{"formula": "BeLuGe", "sg": "#187", "case": "(10-12) surface", "xc": "r2SCAN meta-GGA", "surface energy [J/m²]": 1.84}
{"formula": "SnNbTi2", "sg": "#63", "case": "(010) surface", "xc": "DFT (PBEsol)", "surface energy [J/m²]": 1.82}
{"formula": "Mg2SeS", "sg": "Pna21", "case": "(110) surface", "xc": "r2SCAN meta-GGA", "surface energy [J/m²]": 0.57}
{"formula": "Ga7AlSb8", "sg": "F-43m", "case": "(111) surface", "xc": "r2SCAN+rVV10", "remark": "may be polar", "surface energy [J/m²]": 0.91}
{"formula": "B2 WTa", "case": "(210) surface", "xc": "r2SCAN meta-GGA", "surface energy [J/m²]": 3.45}
{"formula": "GaPd3Lu2", "sg": "#164", "case": "(0001) surface", "xc": "r2SCAN meta-GGA", "surface energy [J/m²]": 1.11}
{"formula": "MnZn3Se4", "sg": "#215", "case": "(110) surface", "xc": "r2SCAN+rVV10", "surface energy [J/m²]": 0.58}
{"formula": "Cd3ZnSe4", "sg": "I-42m", "case": "(102) surface", "xc": "r2SCAN+rVV10", "surface energy [J/m²]": 0.49}
{"formula": "PaCs2F7", "sg": "#15", "case": "(001) surface", "xc": "r2SCAN meta-GGA", "surface energy [J/m²]": 0.20}
{"formula": "Ti2HfC", "sg": "#65", "case": "(150) surface", "xc": "r2SCAN meta-GGA", "surface energy [J/m²]": 2.11}
{"formula": "Rh6Mg5Ge", "sg": "#71", "case": "(001) surface", "xc": "r2SCAN meta-GGA", "surface energy [J/m²]": 1.71}
{"formula": "YSc3O6", "sg": "P21/m", "case": "(30-1) surface", "xc": "r2SCAN meta-GGA", "surface energy [J/m²]": 1.20}
{"formula": "Co9Si4B2", "sg": "#121", "case": "(110) surface", "xc": "r2SCAN meta-GGA", "surface energy [J/m²]": 2.41}
{"formula": "MoBi6O12", "sg": "#4", "case": "(101) surface", "xc": "r2SCAN meta-GGA", "surface energy [J/m²]": 0.34}
{"formula": "Y2AgZn16", "sg": "R3m", "case": "(11-20) surface", "xc": "r2SCAN meta-GGA", "surface energy [J/m²]": 1.25}
{"formula": "Cu2InBSe4", "sg": "I-42m", "case": "(001) surface", "xc": "r2SCAN meta-GGA", "remark": "may be polar", "surface energy [J/m²]": 1.13}